{"formula": "ordered NbAs0.5P0.5", "sg": "#7", "case": "-1.5% strain applied along the [100] axis", "xc": "PET-OMAD-S (machine-learned potential)", "atomic volume [Å³/atom]": 16.3}
{"formula": "ZrSSe", "case": "nanosheet", "xc": "PBEsol", "remark": "doubtful", "IP [eV]": 5.80}